Calculated properties

HSE06 gives a tantalum-on-zinc substitution in ordered Mg0.5Zn0.5O in Pmc2_1 (ordered alloy, elemental reference states for all atomic chemical potentials) (remark: a hybrid suits this metal reservoir poorly; not checked against measurements) a formation energy (charge +1, Fermi level at VBM) of -2.37 eV. r2SCAN predicts that CaO in Fm-3m (shear plane (110), shear direction [1-10], remaining stresses zero) (remark: past the first instability in r2SCAN) has a smallest calcium–oxygen separation at maximum stress between atoms that were neighbours at zero strain of 2.24 Å and a length of the longest original Ca–O bond at the stress maximum of 2.82 Å. LDA + Kubo-Greenwood on PBEsol geometries gives randomly distributed Si vacancies in Co2Si in Pnma (defects on 6.2 out of 100 sites in the crystal or 19% of silicon positions, ferromagnetic start, no atomic motion, orientational average, majority and minority spins conducting in parallel) (remark: may be somewhat high, as the method gives the perfect crystal a resistivity too; spin mixing could raise it; unreliable and perhaps mostly an artifact, as the method gives even the perfect crystal a sizable resistivity; the host has few or slow carriers, so it may be off severalfold; any ferromagnetism of this host is weak, and may not be real; not fully relaxed) a residual (zero-temperature) resistivity of 119 μΩ-cm and a ρ_res/c (c = defect concentration) of 19 μΩ cm per % of sites. rev-vdW-DF2 gives the reaction SiH4* → SiH3* + H* on Rh(111) precovered with 1.3 hfac per nm² (1.57 nm² cell, hfac: hexafluoroacetylacetonate) (remark: this method missed its lab check on clean surfaces' barriers; no saddle, as the path falls straight to the products; further bonds break past the saddle) a maximum energy along the proposed path relative to the separately adsorbed products of 2.76 eV and a highest energy on the proposed pathway, relative to the vapour-phase reactant of -0.14 eV. CCSD(T)//ωB97X-D3(BJ) predicts that the gas-phase dissociative electron attachment e⁻ + GaCl3(SMe2) → GaCl2(SMe2)⁻ + Cl (remark: not checked against measurements) has an Eth (thermochemical, 0 K) of 1.92 eV. PBEsol on r2SCAN+rVV10 geometries predicts that a free-standing (110) film of 4 cation layers cut from α-PbO2-type (Pbcn) TiO2 (indexed on a 4.5 × 5.5 × 4.9 Å cell, with 2 H2O taken up on each face per 35 Å² cell) (remark: not checked against measurements; these methods wrongly put other TiO2 phases below rutile) has an excess energy over bulk rutile (space group P42/mnm) and isolated H2O at 0 K of -86.4 meV per cation and a total energy of the uncleaved crystal relative to that of bulk rutile (space group P42/mnm) of -23.0 meV per cation. r2SCAN predicts that Y on Ni's site in amorphous Ni50Zr50 (mean over sites) (remark: not checked against measurements; a learned potential made the glass; only 2 sites gave a value) has a substitutional energy with respect to bulk yttrium and bulk nickel of 2.41 eV. HSE06 on r2SCAN geometries predicts that an O atom (bonded to 3 In and 1 Ga; 3.45 Å from the defect) at interstitial H (charge -1; as a hydroxyl; nearest metals In at 2.5 Å, In at 2.5 Å, In at 2.5 Å, Ga at 2.9 Å and Ga at 3.1 Å) in amorphous In-Ga oxide (In:Ga = 1:2) (remark: such values missed their lab check; a learned potential made the glass; metals trap two of the electrons, and in HSE06 such forms are almost never as stable as charge +1; includes a lasting rearrangement of the glass; the sign means little, as η is near 1) has a C_Q(¹⁷O) of -2.63 MHz. harmonic transition-state theory on RPBE//rev-vdW-DF2 predicts that the reaction CO* → C* + O* on Si-terminated ZrSi2(021) (axes c < a < b) has a log10 kf(200 °C) in s⁻¹ of -0.7, a log10 kf(300 °C) in s⁻¹ of 1.5, a log10 kf(400 °C) in s⁻¹ of 3.0, a log10 of the site-normalized backward rate constant in s⁻¹ at unit coverages, 300 °C of -10.0 and a log10 of the reactive sticking coefficient at 300 °C of -8.5. r2SCAN ΔSCF on HSE06 geometries gives an O atom (bonded to 2 Si at 1.66 to 1.67 Å with an angle of 166°; 3.3 Å from the defect's centre; 2.8 Å into the amorphous SiO2 from the Si0.75Ge0.25/SiO2 interface at the channel's lower face) at a Si dangling bond (backed by two Ge and one Si) with Sb in place of the Si (charge 0; 0.2 Å into the Si0.75Ge0.25 from the Si0.75Ge0.25/SiO2 interface at the channel's lower face) in a stack of HfO2/SiO2 bilayer on (001)-oriented Si0.75Ge0.25 epitaxially strained to the Si lattice (remark: atoms' shifts narrowly missed their lab check; one small model of the interface; the alloy is an ordered stand-in) an O 1s CLS vs. the same atom with the defect absent of -0.14 eV. r2SCAN on HSE06 geometries gives a defect pair of a scandium-on-hafnium substitution and a scandium-on-hafnium substitution in monoclinic HfO2 (charge -1, spin 1/2, about C1 symmetry, nucleus: O with 2 Hf at 2.01 to 2.03 Å and 1 Sc at 2.15 Å, 2.77 Å from the atom with the most spin) (remark: this charge is never the stable one) an electric quadrupole interaction constant eQV_zz/h of O-17 of 0.86 MHz and a ∫(ρ↑ − ρ↓) dV over the atom's Voronoi cell of 0.033 electrons. RPBE on r2SCAN+rVV10 geometries predicts that a short-circuited capacitor of tetragonal P4mm PbZr0.5Ti0.5O3(001) with Ir-terminated IrAl(001) electrodes (16 cation planes thick, ending in (Zr,Ti)O2 below and PbO above, ordered alloy, CsCl-type IrAl strained to fit the film, abrupt single-domain model) (remark: not checked against measurements; the electrode is strained by up to 5.7%; an energy is sensitive to the k-mesh) has a Eup − E_down per unit area of -1.81 J m⁻². r2SCAN+rVV10 predicts that the band of the antisymmetric Si-O stretch of O bonded to two Si (2 modes per cell) at the reacting site after the step O-H* + SiPh(OMe)3 → O-SiPh(OMe)2* + MeOH on α-cristobalite SiO2(101) surface with 4.9 single silanol groups per nm² (lateral cell size 1.6 nm²) (remark: such values missed their lab check in r2SCAN+rVV10; the product may have lower forms) has an intensity-weighted harmonic frequency ΣI_iω_i/ΣI_i of 1158 cm^-1 and an ω_harm (D in place of H) of 1154 cm^-1. TASK gives extra O atom at an interstitial site near the amorphous HfO2/amorphous InGaZn4O7 interface (within the a-InGaZn4O7 film, 5.1 Å away from interface no. 2, (2 Ga, 2 Zn)-coordinated at net charge 0, (2 Ga, 2 Zn)-coordinated at net charge -2) (remark: one site in one model; shallow levels aren't counted; the defect moves or rebonds away from this site) a most stable defect charge state with the Fermi energy at the amorphous InGaZn4O7 valence-band edge of 0.00 e and a thermodynamically stable charge state for EF at the a-InGaZn4O7 CBM of -2 e. LAK on r2SCAN geometries predicts that a Zn atom (bonded to 4 O at 1.90 to 2.23 Å) in Ga-Zn-O in the amorphous phase (Ga:Zn at. ratio 1:2) (quenched sample no. 6, free of defects) (remark: such values missed their lab check; a learned potential made the glass) has a C_Q(⁶⁷Zn) of 38.3 MHz. HSE06 (partly with r2SCAN force constants) + T-matrix and Boltzmann transport gives a silver-on-germanium substitution in zinc-blende Ge0.5Si0.5 (ordered approximant, net defect charge -1 e, 1×10²⁶ defects/m³, e-ph scattering omitted) (remark: the same calculation in r2SCAN missed its lab check on dopants that give free carriers; rough, as its electronic state depends on the k-points; the real, disordered material conducts heat much less well; the force constants are rough) a phonon heat conductivity at a temperature of 200 K of 41.2 W m-1 K-1, a phonon heat conductivity at a temperature of 400 K of 26.2 W m-1 K-1 and a phonon heat conductivity at a temperature of 600 K of 20.6 W m-1 K-1. rev-vdW-DF2 with spin-orbit coupling predicts that a bilayer of GaSe-type Ga2SSe (S-Ga-Ga-Se from the bottom) on SnS2 in AbC BccB stacking (sites lettered from the bottom, anions in capitals, strained to a common lattice) (remark: not checked against measurements) has an E_VBM − E_vac (top-side vacuum, k at 0.24 of Γ→K) of -5.973 eV, a layer-resolved VBM weight (layer 1, numbered bottom to top) of 10 %, a layer-resolved VBM weight (layer 2, numbered bottom to top) of 90 %, an EC(M) − E_vac,top of -5.174 eV, a wavefunction weight on layer 1 from the bottom at the conduction band edge Ec of 97 % and a wavefunction weight on layer 2 from the bottom at the conduction band edge Ec of 3 %. r2SCAN gives an O atom (bonded to 4 In; to 3 In without the defect; 3.70 Å from the defect) at an O vacancy (charge +2; the missing O was bonded to 2 In and 1 Zn; nearest metals Zn at 1.9 Å, In at 1.9 Å, In at 2.3 Å, In at 3.1 Å and In at 3.2 Å) in amorphous multicomponent oxide with In, Ga and Zn cations in a mole ratio of 4:1:1 (remark: not checked against measurements; a learned potential made the glass; without the cell's charged background, about 0.2 eV higher per unit of positive charge; with the core hole its sign may differ) an O 1s binding energy shift in the initial-state approximation, relative to the O mean in the pristine film of -0.18 eV and a ΔEB(O 1s, initial state) with respect to the same site in the defect-free cell of -0.06 eV. PBEsol predicts that the band of the Hf-N stretch of N bonded to two C and Hf (3 modes per cell) at the reacting site after the step O-H* + Hf(NEtMe)4 → O-Hf(NEtMe)3* + HNEtMe on Si(100)-2×1 saturated with one OH and one H per dimer (OH groups aligned on one side of the row) (lateral cell size 1.2 nm²) (remark: the product may have lower forms) has a mean bond length ⟨r⟩ of the stretching bonds of 2.038 Å. DD-r2SCAN predicts that a chlorine-on-sulfur substitution in 2H-MoS2 in P6_3/mmc (net spin moment: 0 μB for charge +1, 1 μB for charge 0) has a ΔQ (+1/0) of 1.75 amu^½ Å and a max. atomic displacement, +1/0 of 0.17 Å. r2SCAN+rVV10 gives initially bare GaN(10-10), after adsorbing 8.1 Cl per nm² (0.99 nm² cell) (remark: a rebuilt layer, which a real surface needn't reach) a valence band maximum of the slab's upper half relative to vacuum of -7.21 eV and a LUMO level of the upper half of the slab relative to vacuum of -4.56 eV. HSE06 ΔSCF gives a Ga atom (bonded to 1 H at 1.83 Å and 4 N at 1.97 to 2.03 Å; bonded to the added H; 1.6 Å into the GaN from the interface at the N face (000-1) of GaN) at interstitial H (charge -1; 2.3 Å into the GaN from the interface at the N face (000-1) of GaN) in a stack of pseudomorphic Al0.25Ga0.75N on GaN(0001) (remark: atoms' shifts narrowly missed their lab check; one small model of the interface; the alloy is an ordered stand-in) a shift in the gallium 2p core-electron binding energy from its mean inside the pristine GaN of -0.73 eV. CCSD(T)//ωB97X-D3(BJ) predicts that the gas-phase bond fission of C6F6 yielding C6F5 + F (parent molecule: hexafluorobenzene) (remark: not checked against measurements) has a ΔE_diss(0 K) of 5.20 eV. r2SCAN predicts that a V_O–Cl complex near the a-SiO2/β-Ga2O3(-201) interface (1.0 Å inside β-phase Ga2O3 from interface #1) (remark: one site in one model; not checked against measurements) has an energy gain on capture of a free Cl atom (positive if bound) without change of the charge state +1 of 4.33 eV, a binding energy (positive if bound) relative to a free Cl atom (Fermi level at the VBM of β-Ga2O3) of 1.31 eV, a binding energy (positive if bound) relative to a free Cl atom (Fermi level at mid-gap of β-Ga2O3) of 2.82 eV and a binding energy (positive if bound) relative to a free Cl atom (Fermi level at the CBM of β-Ga2O3) of 3.86 eV. ωB97M-V/C-PCM//B3LYP-D4 predicts that the Sn-O bond-breaking reaction in wet etching of Sn silicate by aqueous H3PO4 (cluster model SnF3-OSi(OH)3) (extra explicit waters: 3, etchant: 1 M, path: new group binds to the metal first) (remark: this method missed its lab check; the metal has fewer neighbors than in many solids, so may react far more easily than its film; the metal may hold too few waters; ωB97M-V's barriers on metals are below measured ones; forms with a further bridge, which can be much lower, were left out) has a ΔG‡ at 25 °C (maximum rise in G from the reactants or any prior minimum) of 59.3 kJ mol⁻¹ and a per-bond log10 TST rate (rate in s⁻¹) for 1 M etchant at T = 25 °C of 2.4. DD-r2SCAN gives a defect pair of zinc on the gallium site and a silicon-on-gallium substitution in GaInO4Zn in P2/m (ordered-cation model, N↑ − N↓ equivalent to 1 μB at q = +1 and 0 μB at q = 0) a ΔQ (+1/0) of 3.19 amu^½ Å and a max. atomic displacement, +1/0 of 0.17 Å. r2SCAN gives an In atom (bonded to 6 O; 3.48 Å from the defect) at interstitial H (charge +1; as a hydroxyl; nearest metals Zn at 2.5 Å, In at 2.5 Å, In at 2.8 Å, In at 2.9 Å and Ga at 2.9 Å) in amorphous multicomponent oxide with In, Ga and Zn cations in a mole ratio of 3:1:2 (remark: such values missed their lab check, which had only other elements; a learned potential made the glass) a ¹¹⁵In NMR quadrupolar coupling parameter C_Q of 99 MHz and an EFG asymmetry parameter η of 0.83. HSE06-D3(BJ)//r2SCAN+rVV10 with a CCSD(T) cluster correction gives the etch step (*N)2(*NH)SiCl + H2O(g) → (*N)2(*NH)Si(OH) + HCl(g) (H2O replacing Cl) on β-Si3N4(0001) slab capped with 6.0 NH2/nm² and 6.0 NH/nm² (periodic slab with a lateral area of 1.50 nm²) (remark: not checked against measurements; a better way to the gas may need less) a desorption energy of the gas-phase product of 0.13 eV. DLPNO-CCSD(T)/CBS//B3LYP-D4 plus ωB97M-V/SMD solvation with no outer waters gives the aqueous equilibrium [Hf(OH)6]²⁻ + C4H6O5 ⇌ [Hf(C4H3O5)(OH)3]²⁻ + 3 H2O (ligand, in any protonation state: L-malate) (remark: not checked against measurements, and ωB97M-V/SMD's mean absolute error on binding constants is 9.3 log units) a log10 equilibrium constant (25 °C) of 25.3. ωB97M(2) with measured sublimation enthalpies predicts that the reaction Ir(MeCp)(chd)(g) + 9/4 N2H4(g) → Ir(s) + C6H6(g) + 9/2 HCN(g) + 15/4 H2(g) + 3/2 CH4(g) (chd: 1,3-cyclohexadiene) (remark: the same calculation in ωB97M-V missed its lab check) has a ΔHr at 298 K of 2.27 eV. r2SCAN+rVV10//rev-vdW-DF2 predicts that the reaction SiIOC(CH3)(CHC(CH3)(O))* → acac* + SiI* on Ni/Si-terminated NiSi(010) (axes b < a < c) (acac: acetylacetonate) (remark: not checked against measurements) has a reaction energy at infinite separation of the adsorbed species of -0.37 eV. r2SCAN+rVV10//rev-vdW-DF2 gives the reaction SiH2I2* → SiH2I* + I* on Ni-terminated δ-Ni2Si(100) (axes b < a < c) precovered with 5.7 CO per nm² (1.05 nm² cell) (remark: the same calculation in rev-vdW-DF2 missed its lab check on clean surfaces' barriers; the layer rearranges into a higher form than its reference, and a lower one may exist; it may split as it lands) an activation energy (Ea) relative to the adsorbed reactant state of 0.54 eV.